formula	case	theory	remark	result
hydrolytic Si–N scission by the acid H₃O⁺(aq) in a Si(NHSiH₃)₂(OH)-NHSiH₃ cluster representing silicon nitride	associative pathway, 3 additional explicit waters, etchant concentration 1 mol/L	LC-ωPBE-D3(BJ)/SMD//B3LYP-D4	this method missed its lab check	relative Gibbs energy of the pre-reactive complex (25 °C, separated reactants as zero) 21.4 kJ/mol; ΔG of TS1 for Si-O bond formation at 25 °C with respect to the separate reactants 53.3 kJ/mol; free energy ΔG of the reaction intermediate referenced to infinitely separated reactants (adduct, 25 °C) 38.2 kJ/mol; ΔG‡(TS2) with respect to the separated reactants for Si–N bond scission at 25 °C 43.1 kJ/mol; ΔG of the product complex vs. separated reactants (25 °C) -23.7 kJ/mol
B(OH)₂-OSi(OH)₃ + NH₂O⁻ reaction in water (B–O cleavage, borosilicate glass cluster model)	associative pathway, 3 additional explicit waters, etchant concentration 1 mol/L	PBE0-D3(BJ)/SMD//B3LYP-D4	this method missed its lab check	relative Gibbs energy of the pre-reactive complex (25 °C, separated reactants as zero) -43.4 kJ/mol; ΔG of TS1 for B-O bond formation at 25 °C with respect to the separate reactants -6.0 kJ/mol; free energy ΔG of the reaction intermediate referenced to infinitely separated reactants (adduct, 25 °C) -42.9 kJ/mol; ΔG‡(TS2) with respect to the separated reactants for B–O bond scission at 25 °C 5.5 kJ/mol; ΔG of the product complex vs. separated reactants (25 °C) -6.7 kJ/mol